a-InGaZnO4 at a low density of 5.24 g/cm³, Zn atom (bonded to 4 O; to 5 O without the defect; 2.91 Å from the defect) at an O vacancy holding two H (charge +2; as one H on metal and a hydroxyl; the missing O was bonded to 2 In and 2 Zn; nearest metals In at 2.0 Å, In at 2.2 Å, Zn at 2.2 Å, Zn at 2.3 Å and Ga at 3.4 Å) by r2SCAN (remark: not checked against measurements; a learned potential made the glass; without the cell's charged background, about 0.2 eV higher per unit of positive charge; with the core hole its sign may differ) → Zn 1s XPS binding energy shift (initial-state approximation) referenced to the mean of all Zn sites in the defect-free film 0.53 eV, change in the atom's initial-state Zn 1s binding energy on introducing the defect 0.56 eV